Calculated properties

1. Ti(OH)4 (space group Fdd2, no. 43): r2SCAN+U+rVV10 bulk modulus K 76 GPa